First-principles data

Sb4Te2SeS3 in No. 26
functional: r²SCAN+rVV10
shear modulus: 16 GPa
Young's modulus: 41 GPa

NiAs-type ScTe
functional: GGA-PBEsol
shear modulus: 38 GPa
Young's modulus: 96 GPa

Ba3ZrNb5O12 in P4/nmm
functional: r²SCAN
shear modulus: 111 GPa
Young's modulus: 277 GPa

Co5Fe in No. 65
functional: r²SCAN
shear modulus: 112 GPa
Young's modulus: 283 GPa

Cu2AgGeTe4 in No. 121
functional: r²SCAN+rVV10
shear modulus: 16 GPa
Young's modulus: 44 GPa

V2SiO5 in No. 2
functional: r²SCAN
shear modulus: 85 GPa
Young's modulus: 217 GPa

FeAg24P23S24 in No. 8
functional: r²SCAN
shear modulus: 17 GPa
Young's modulus: 47 GPa

Zr2SeS2 in No. 12
functional: r²SCAN
shear modulus: 47 GPa
Young's modulus: 117 GPa

LaBN2 in No. 2
functional: r²SCAN+rVV10
shear modulus: 63 GPa
Young's modulus: 163 GPa

Th2SbP in No. 166
functional: GGA-PBEsol
shear modulus: 44 GPa
Young's modulus: 115 GPa

Mg2Pt3Si in R-3m
functional: r²SCAN
shear modulus: 73 GPa
Young's modulus: 192 GPa

Ba4LaAu7F32 in P1
functional: r²SCAN
shear modulus: 9 GPa
Young's modulus: 25 GPa

ScYS2 in No. 166
functional: r²SCAN
shear modulus: 53 GPa
Young's modulus: 135 GPa

MoV7Ag8F48 in No. 2
functional: r²SCAN
shear modulus: 7 GPa
Young's modulus: 18 GPa

HgCd4Ga2Se8 in P2
functional: r²SCAN+rVV10
shear modulus: 16 GPa
Young's modulus: 43 GPa

MnSrN2 in No. 14
functional: r²SCAN
shear modulus: 28 GPa
Young's modulus: 76 GPa